DFT results

KNa2SbSeS3 (Cm) | PBEsol | hole effective mass (harmonic mean over directions): 1.395 mₑ
Tl2Li3I5 (C2/m) | TASK | hole effective mass (harmonic mean over directions): 0.763 mₑ
Sr2Pb4Te5S (C2/m) | LDA | hole effective mass (harmonic mean over directions): 0.174 mₑ
BaSb2O6 (Pbam) | N12 | hole effective mass (harmonic mean over directions): 1.556 mₑ | Voigt–Reuss–Hill shear modulus: 78.01 GPa | aggregate Young's modulus Y (VRH): 196.2 GPa | Poisson's ratio (Hill): 0.258 | aggregate compressional wave velocity VP: 6.041 km/s
Cd3Mg3S2Se4 (P3m1) | vdW-DF3-opt1 | hole effective mass (harmonic mean over directions): 0.450 mₑ
Mg2Cd3S3Se2 (R3m) | PBEsol | hole effective mass (harmonic mean over directions): 0.343 mₑ | Voigt–Reuss–Hill shear modulus: 16.57 GPa | aggregate Young's modulus Y (VRH): 45.18 GPa | c11: 82.41 GPa | c12: 43.69 GPa
Hg2Mg3S4Se (R3m) | mBEEF | hole effective mass (harmonic mean over directions): 0.337 mₑ
In2Al3P5 (I-4m2) | r2SCAN | hole effective mass (harmonic mean over directions): 0.324 mₑ